Within PBEsol ΔSCF on r²SCAN+rVV10 geometries, a Cl atom (in ClH2Si; bonded to Si; accepting an H bond from O) of the adsorbed product of the step O-SiMe3* + SiH2Cl2 → O-SiH2Cl* + SiMe3Cl (earlier: SiMe3(NMe2) binds at O-H and loses NMe2 as HNMe2) on SiO2(101) (α-cristobalite, single SiOH: 4.9 nm⁻²) (θ = 0.61 nm⁻²) (remark: its lab check passed, but had no case like this; the product may have lower forms) is found to have an EB(Cl 2p3/2) (adsorbate-free surface E_vac = 0, calibrated to one experimental line) of 205.92 eV.